With PET-MAD-S 1.6 (machine-learned potential), we obtain for AgCuAl3 (P3m1) a ΔHf of -0.05 eV per atom.